DFT results

Task: estimate the HSE06+D3 result for HfZrSe6 in Pm.
Answer: formation energy -1.23 eV/atom